Ca4Au in Pm-3m / DFT-HSE06 (remark: without LO-TO splitting) / top optical phonon: 207 cm-1
GaAl₅N₃As₃ in P3m1, #156, lattice parameters set to GaAl₅N₃P₃ values / DFT (LDA) / calculated band gap: 0.00 eV